Simulation summary

Task: estimate the r2SCAN+rVV10 result for the band of the up-and-down vibration of H bonded to three Ru (one mode per cell) at the reacting site after the step SiHMe3 → SiMe3* + H* on clean (0001) surface of ruthenium (simulation cell of 1.0 nm²) (remark: such values missed their lab check in r2SCAN+rVV10; the product may have lower forms).
Answer: harm. freq. 1197 cm⁻¹ and ω$_{harm}$ (D in place of H) 849 cm⁻¹

Task: estimate the DFT-PBEsol result for the band of the Ga-O stretch of OH bonded to Ga (one mode per cell) at the reacting site before the step O-Si(SiCl3)Cl2* + H2O → O-Si(SiCl3)Cl(OH)* + HCl (earlier: Si2Cl6 binds at O-H and loses Cl as HCl; SiCl3 = trichlorosilyl) on amorphous InGaZnO$_{4}$ with 6.9 OH/nm² (simulation cell of 1.2 nm²) (remark: such values missed their lab check in r2SCAN+rVV10; one small patch, and a learned potential made the glass).
Answer: harm. freq. 602 cm⁻¹

Q: What does r2SCAN+rVV10 give for the band of the C-H stretch of CH3 bonded to two Si (the 3rd highest in wavenumber of 3 such; one mode per cell) at the reacting site after the step SiMe3(NMe2) → SiMe3* + NMe2* on pristine β-Si$_{3}$N$_{4}$(0001) (simulation cell of 1.5 nm²) (remark: such values missed their lab check in r2SCAN+rVV10; the product may have lower forms)?
A: The harm. freq. is 2576 cm⁻¹, the ν$_{anh}$ (Morse estimate) is 2362 cm⁻¹ and the ω$_{harm}$ (D in place of H) is 1870 cm⁻¹.

Q: What does rev-vdW-DF2 give for the band of the Hf-O stretch of OH bonded to Hf (mixed with the bend of OH bonded to Hf; the 3rd highest in wavenumber of 3 such; 2 modes per cell) at the reacting site before the step Hf-O-H* + SiH(NMe2)3 → Hf-O-SiH(NMe2)2* + HNMe2 (earlier: HfCl4 binds at O-H and loses Cl as HCl, then H2O replaces the grafted group's Cl with OH, releasing HCl (three times)) on α-cristobalite SiO2(101) with 4.9 single silanols per nm² (1.6 nm² cell) (remark: such values missed their lab check in r2SCAN+rVV10)?
A: The mean harmonic wavenumber weighted by IR intensity is 531 cm⁻¹.